Computed values

tetragonal NbCo3Al2 (P4/mmm) was studied in r2SCAN+rVV10, where its formation energy equals -0.37 eV atom⁻¹.
A freestanding sheet of rhombohedral GeTiTe3 (R-3) (1 layer thick) was studied in rMS-RPBEl (remark: doubtful: it includes the strain energy of another functional's geometry), where its formation energy equals -0.42 eV atom⁻¹.